Ba2BiSbO6 (C2/m)
functional: r2SCAN meta-GGA
density: 7.41 g/cm³

Ba2LaInS5 (Cmc2_1, orthorhombic)
functional: r2SCAN+rVV10
density: 4.61 g/cm³

Sr2Mg6IrPt (Fm-3m)
functional: r2SCAN meta-GGA
density: 4.49 g/cm³

SrPd2Sn2 (P4/nmm, tetragonal)
functional: r2SCAN meta-GGA
density: 7.68 g/cm³

MgNbF6 (C2/m, monoclinic)
functional: r2SCAN meta-GGA
density: 3.32 g/cm³

Mg6Pt5 (Cmmm, orthorhombic)
functional: r2SCAN meta-GGA
remark: elastically unstable
density: 10.1 g/cm³

SrPt2SbAs (P4/nmm, tetragonal)
functional: r2SCAN meta-GGA
density: 10.3 g/cm³

Tl2Ra2Ca3Cu4O12 (I4/mmm, tetragonal)
functional: r2SCAN+U
density: 7.31 g/cm³
formation energy with spin-orbit coupling: -1.824 eV/atom

Sr4TaVO8 (Cmmm, orthorhombic)
functional: r2SCAN+U
density: 5.98 g/cm³

CaMg6Al (Amm2, orthorhombic)
functional: r2SCAN meta-GGA
remark: elastically unstable
density: 1.87 g/cm³

BaFe2AsN2 (P2_1/m, monoclinic)
functional: r2SCAN meta-GGA
remark: elastically unstable
density: 5.37 g/cm³

Ba6SrCa5 (Cmmm)
functional: r2SCAN meta-GGA
density: 2.75 g/cm³

C15H24N2O4 (P1, triclinic)
functional: r2SCAN+rVV10
density: 1.37 g/cm³

Ag4Mo2O9 (P-1, triclinic)
functional: r2SCAN meta-GGA
density: 6.47 g/cm³

Gd3NbO7 (Pc, monoclinic)
functional: r2SCAN meta-GGA
density: 7.26 g/cm³

Ba3YAl2O8 (P2/c, monoclinic)
functional: r2SCAN meta-GGA
density: 5.10 g/cm³

Ba4La2Cu2O9 (P-4n2, tetragonal)
functional: r2SCAN meta-GGA
density: 6.44 g/cm³

Ba8RhN2 (C2/m)
functional: r2SCAN+rVV10
density: 3.78 g/cm³

BaPdZnGa2 (I-4m2, tetragonal)
functional: r2SCAN meta-GGA
density: 6.83 g/cm³

In2Ga3Bi (C2/m)
functional: r2SCAN meta-GGA
remark: elastically unstable
density: 7.00 g/cm³

Bi2MnF11 (C2/c, monoclinic)
functional: r2SCAN+U
density: 5.52 g/cm³

MgSi (Cmcm)
functional: r2SCAN meta-GGA
remark: elastically unstable
density: 2.33 g/cm³

AuGaTe4 (C2/m, monoclinic)
functional: r2SCAN+rVV10
density: 8.05 g/cm³

Y2Ir2O7 (Fd-3m)
functional: r2SCAN meta-GGA
density: 8.53 g/cm³